DFT (r2SCAN) run on PtAl2 (space group Fm-3m), Be on Al's site (remark: not checked against measurements) finished: Be impurity formation energy, referenced to bulk Be and bulk Al = 1.29 eV
DFT (PBEsol) run on single Co adatom on the Cu(100) surface alloy with 25 at.% Cr in the outermost layer (remark: the added element's arrangement is assumed) finished: energy change when the adatom swaps with a surface atom = -0.244 eV
DFT (PBEsol) run on Mn on the Al site at the coincidence interface between IrAl(110) and Ta-terminated TaN(0001) in the WC structure, 1 solute per 1.14 nm², 9:16 surface unit cell match, twist angle 5.9°, TaN strain -0.4% and -4.2% (remark: the same calculation in r2SCAN missed its lab check; an idealized interface, with no sites tried inside the TaN; the conductor would break within itself first) finished: change in Griffith work of interfacial separation per solute atom (Rice-Wang, negative if embrittling), solute on the IrAl fracture surface = 0.63 eV
HISS run on As1 Ga1, S_{As}-V_{As} associate, M_tot = 1 μ_B at q = +1, M_tot = 0 μ_B at q = 0 (remark: one charge is never the lowest (negative U); such values missed their lab check) finished: vertical transition energy for radiative electron capture, initial charge state +1 = 0.68 eV, vertical valence-band-to-defect transition energy, initial charge +1 = 1.04 eV
LAK on r2SCAN geometries run on Zn2SnO4 (P4122) with Mo at 1.5×10²¹ cm⁻³ on 12.5% of Sn sites, periodic neutral impurities, r2SCAN lattice of the undoped host, spin-orbit coupling neglected (remark: not checked against measurements; one dopant per cell can't show mixed charge states) finished: number of free charge carriers in the host bands per impurity atom = 0.00
DFT (r2SCAN) run on Ir at the Cu(111)/Ru(0001) coincidence interface, solute coverage 1 atom per 0.72 nm², 13:12 coincidence cell, 16.1° rotation, Ru strained -2.7% and -2.7% (remark: this method missed its lab check; an idealized interface, with no sites tried inside the Ru; the conductor would break within itself first) finished: free-surface minus interface segregation energy per solute atom (Rice-Wang, negative = embrittling), with the solute on the Ru fracture surface = 1.44 eV, change in ideal work of separation per area, solute remaining on the Ru surface = 0.32 J m⁻²
RPBE//rev-vdW-DF2 run on H elimination from adsorbed H2O to adsorbed OH on Si-terminated IrSi(011) (lattice axes b < a < c) carrying 15.3 preadsorbed Si/nm², periodic surface cell of 1.57 square nanometres (remark: the layer is metastable) finished: TS energy vs. gas-phase reactant = 0.11 eV, difference in gas-referenced transition-state energy between the covered and clean surfaces (covered − clean) = 0.16 eV
ωB97M-V//ωB97X-D3(BJ) run on protonolysis reaction TiCl2F2(g) + HF(g) → TiClF3(g) + HCl(g) finished: Eckart κ(T) for the highest transition state at T = 100 °C = 1.2, Eckart κ(T) for the highest transition state at T = 200 °C = 1.1, Eckart κ(T) for the highest transition state at T = 300 °C = 1.1, Eckart κ(T) for the highest transition state at T = 400 °C = 1.1
r2SCAN+rVV10 run on non-polar orthorhombic (Pbcn) Hf0.5Zr0.5O2 with C on 3.12% of the anion sites and compensating vacancies on 3.12% of the O sites, σ = 0, single SQS configuration, Hf16Zr16C2O60 finished: average Bader charge of Hf = 2.67 e, average Bader charge of Zr = 2.67 e, average Bader charge of O = -1.36 e, average Bader charge of C = -1.96 e
RPBE run on a single Pb adatom on bare β-Mo2N(001) (remark: the same calculation in r2SCAN+rVV10 missed its lab check on metal adatoms) finished: adsorption energy relative to the free atom (negative = bound) = -3.063 eV
binary-encounter-Bethe (BEB) theory on G0W0 levels//ωB97X-D3(BJ) run on gaseous Zr(NH2)4, name: tetraamidozirconium (remark: not checked against measurements) finished: rate coefficient for ionization by electron impact (Maxwell–Boltzmann distribution, k_BT_e = 2 eV) = 7.4e-16 m³/s, rate coefficient for ionization by electron impact (Maxwell–Boltzmann distribution, k_BT_e = 3 eV) = 5.1e-15 m³/s, rate coefficient for ionization by electron impact (Maxwell–Boltzmann distribution, k_BT_e = 5 eV) = 2.8e-14 m³/s, rate coefficient for ionization by electron impact (Maxwell–Boltzmann distribution, k_BT_e = 10 eV) = 1.3e-13 m³/s
a mean-field microkinetic model on rev-vdW-DF2 (worse than guessing on published processes) run on Ir(CH2CHCH2)3/O2 thermal ALD process for Ir on Ir(100), doses: 10 Pa for 2 s then 100 Pa for 10 s, with 5 s purges (remark: this model missed its lab check; the model has no sink for the precursor's carbon, so any that stays limits growth; no sign that the precursor is stable; rests on which adsorbates are assumed to crowd each other; the precursor may go on decomposing, so the real window may end far lower; the film may be impure; near this end, the outcome rests on a by-product's vapour pressure, which is very unsure; near this end, etching may be this functional's error) finished: upper temperature limit of the ALD window (scanned from 50 to 400 °C) = 350 °C
PBE0-D3(BJ) on r2SCAN+rVV10 geometries run on borophosphosilicate glass with three B and two P to 14 Si (modelled as Si28B6P4O75), reaction Si-O + CH3OH → Si-OCH3 + H-O of one molecule with one Si-O bond, at one 1.64 Å bond picked for a low product, with the attacked Si bonded to 4 O, and the leaving O to 1 P and 1 Si at an angle of 137° to the bond (remark: not checked against measurements; the glass is a bond-switching model) finished: E(pre-reaction complex) − E(empty glass) − E(free molecule) = -0.54 eV
DFT (r2SCAN) run on non-crystalline In-Ga oxide of metal composition In:Ga = 1:5, O atom (bonded to 1 In and 2 Ga; 3.17 Å from the defect) at interstitial H (charge +1; as a hydroxyl; nearest metals Ga at 2.3 Å, Ga at 2.5 Å, In at 2.8 Å, Ga at 2.8 Å and In at 3.3 Å) (remark: such values missed their lab check; a learned potential made the glass; includes a lasting rearrangement of the glass) finished: nuclear quadrupole coupling constant C_Q of ¹⁷O = 6.17 MHz, electric field gradient asymmetry parameter = 0.73
PBEsol on HSE06 geometries run on hexagonal La2O3 (space group P-3m1), Cr on La's site, charge -2, spin 5/2, about C1 symmetry, nucleus: Cr with 2 O at 2.03 Å, part of the defect and with the most spin (remark: not checked against measurements; this charge is never the stable one; the ground state is unsure) finished: eQV_zz/h at the ⁵³Cr nucleus = 28.8 MHz
rev-vdW-DF2//r2SCAN+rVV10 run on OH-terminated SiO2(101) (α-cristobalite, single silanols, 4.9 OH nm⁻²), etch step (*O)SnF3 + HF(g) + H2O(g) → *OH + H2O(g) + SnF4(g) (HF breaking the last Sn-O back bond, with H2O as the proton's relay; once the site has reacted with 2 HF; Sn in place of the reacting Si atom; the site also has a dative bond to *OH), lateral cell size: 1.63 nm² (remark: r2SCAN+rVV10 missed its lab check on barriers; a barrierless path may exist; a higher saddle may lie on the way; the saddle covers only a later part of the step) finished: saddle-point energy relative to the separated-reactant asymptote = -0.46 eV
PBEsol on r2SCAN geometries run on bare C54-TiSi2(001), recoil ejection of Ti from the surface, Ti kicked along the outward surface normal, bonded to the surface by 2 Ti-Ti and 8 Ti-Si bonds, 0.07 Å beneath the topmost atom, 1.57 nm² supercell, T = 0 K (remark: not checked against measurements; the free atom's calculated spin isn't the real one's) finished: energy required to fully detach neutral Ti without re-optimisation of any atomic positions = 7.75 eV
PBEsol on HSE06 geometries run on monoclinic-phase (001) HfO2 on top of a-SiO2, O vacancy (charge +2; 0.6 Å into the amorphous SiO2 from the interface; nearest its centre are Hf at 2.1 Å, O at 2.2 Å and O at 2.4 Å) in a stack (remark: atoms' shifts narrowly missed their lab check; one small model of the interface) finished: defect-induced initial-state Hf 4f core-level shift for one atom 2.1 Å from the defect center = 0.92 eV, defect-induced initial-state O 1s core-level shift for one atom 2.2 Å from the defect center = 1.15 eV, defect-induced O 1s core-level binding energy shift (initial-state approximation, single atom at 2.4 Å from the defect centre, lower-valued of 2 groups there) = 0.82 eV, initial-state O 1s core-level shift (CLS) in binding energy due to the defect for a single atom at 2.4 Å from its centre (higher in value of 2 inequivalent sites there) = 1.49 eV, defect-induced initial-state Si 2p core-level shift for one atom 2.6 Å from the defect center = 1.27 eV, defect-induced initial-state O 1s core-level shift for one atom 2.7 Å from the defect center = 0.73 eV
rev-vdW-DF2 run on CH3 adsorbed on Ru(0001) precovered with 1.3 dmpd per nm², 1.59 nm² cell, dmpd: 2,4-dimethylpentadienyl finished: sum of net atomic Bader charges over the adsorbate = -0.33 e, change in work function due to adsorption = -0.14 eV, upper end of the adsorbate's harmonic vibrational spectrum = 2761 1/cm
r2SCAN+rVV10 run on a-SiO2 with OH:Si = 1:6 (Si36O75H6 cell), reaction Si-OH + HBr → Si-Br + H2O of one molecule with one Si-OH bond, at one 1.61 Å bond picked as typical, with the attacked Si bonded to 4 O, and the leaving O to 1 H and 1 Si at an angle of 120° to the bond, with the molecule beside it, before it reacts (remark: the glass is a bond-switching model) finished: distance of the departing oxygen atom from the attacked silicon atom = 1.64 angstrom, distance from the molecule-derived Br to the attacked Si site = 3.25 angstrom, interatomic distance between the reacting molecule's Br and the migrating H = 1.45 angstrom, distance between the leaving O and the transferred H = 1.71 angstrom
DFT (r2SCAN) run on F-43m phase of BAs with Si-for-B substitution at 3.12% of the B positions (doping level 1.1×10²¹ cm⁻³), periodic neutral impurities, r2SCAN lattice of the undoped host, spin-orbit coupling neglected (remark: not checked against measurements) finished: n/N_D = 1
DFT (r2SCAN) run on non-crystalline Ga-Zn oxide of metal composition Ga:Zn = 1:2, O atom (bonded to 1 Ga and 2 Zn; 2.76 Å from the defect) at interstitial H (charge -1; as H on metal; nearest metals Ga at 1.5 Å, Ga at 2.6 Å, Zn at 2.9 Å, Zn at 3.0 Å and Ga at 3.1 Å) (remark: such values missed their lab check; a learned potential made the glass; usually not the lowest form at this charge; includes a lasting rearrangement of the glass) finished: nuclear quadrupole coupling constant C_Q of ¹⁷O = 5.72 MHz, electric field gradient asymmetry parameter = 0.11
PW6B95-D3(BJ)//ωB97X-D3(BJ) run on gas-phase silylation Pt(MeCp)(CH3)3 + SiHCl3 → Pt(SiCl3)(MeCp)(CH3)2 + CH4 (remark: not checked against measurements) finished: ΔH_r(T = 298 K) = -159.0 kJ mol⁻¹
r2SCAN+rVV10 run on OH-terminated amorphous HfO2 (6.7 OH nm⁻²), gain peak (mostly the O-H stretch of hydrogen-bonded OH bonded to two Hf; the higher in wavenumber of 2 such) in the infrared difference spectrum (after less before, reacting groups only, field normal to the surface, 20 cm-1 line width) of the step O-H* + MoO2Cl2 → O-MoO2Cl* + HCl, slab model with a cell area of 1.2 nm² (remark: such values missed their lab check in r2SCAN+rVV10; one small patch, and a learned potential made the glass; the product may have lower forms) finished: harmonic frequency = 3663 1/cm
optB88-vdW on rev-vdW-DF2 geometries run on bare Al(111), ordered monolayer of the sulfonic acid C4H10O3S (R-SO3H → RSO3* + ½ H2, R = butyl), 3.63 molecules per nm², 1 per cell (remark: this kind of calculation missed its lab check; such changes were mostly too negative; noisy by about 0.05 eV; a thicker slab binds a little more weakly) finished: ΔWF upon coating = -0.53 eV
DFT (r2SCAN) run on Si2 Ta1 (space group #180), vacancy-mediated migration of palladium, substitutional on the Ta site, paired with V_Ta (remark: not checked against measurements) finished: impurity–vacancy binding energy (positive if attractive) = 0.19 eV
HSE06 on r2SCAN geometries run on non-crystalline In-Zn oxide of metal composition In:Zn = 5:1, O atom (bonded to 4 In; 3.11 Å from the defect) at an O vacancy holding two H (charge 0; as two H on metals; the missing O was bonded to 3 In; nearest metals In at 1.8 Å, In at 2.3 Å, In at 2.4 Å, In at 3.1 Å and In at 3.3 Å) (remark: such values missed their lab check; a learned potential made the glass) finished: nuclear quadrupole coupling constant C_Q of ¹⁷O = -2.90 MHz
harmonic transition-state theory on rev-vdW-DF2 run on CH3I* → CH3* + I* step on a θ-CuAl2(101) slab with mixed Al/Cu termination (remark: this method missed its lab check on barriers) finished: log10 k_fwd (s⁻¹) at 200 °C = 6.2, log10 k_fwd (s⁻¹) at 300 °C = 7.2, log10 k_fwd (s⁻¹) at 400 °C = 8.0, log10 of the reverse rate constant in s⁻¹ at 300 °C, per site at unit coverages = -7.3, log10 of the reaction probability per incident gas molecule at 300 °C = -4.0
rev-vdW-DF2 run on gaseous Mn2(C8H20O4Sb)4, from the crystal, s.g. P-1, 1 f.u./primitive cell finished: dipole moment = 0.00 D, mean distance between bonded manganese and oxygen atoms = 2.189 angstrom
PBE0-D3(BJ)//ωB97X-D3(BJ) run on gas-phase reaction TiCl4(C4H8O) → TiCl3(C4H8O) + Cl, thf: tetrahydrofuran (remark: not checked against measurements) finished: bond dissociation energy (BDE) at 0 K = 3.05 eV
binary-encounter-Bethe (BEB) theory on G0W0 levels//ωB97X-D3(BJ) run on gaseous PbOF, name: fluorooxolead (remark: not checked against measurements; too low, as an outer core shell is left out) finished: electron energy E_max at peak ionization cross section = 84 eV
r2SCAN on HSE06 geometries run on wurtzite AlN (space group P63mc), Hg on Al's site, charge 0, spin 1/2, about C3v symmetry, nucleus: Al with 4 N at 1.89 to 1.92 Å, 7.17 Å from the atom with the most spin finished: ²⁷Al quadrupolar coupling constant = 2.62 MHz, Voronoi spin population of the atom = 0.004 electrons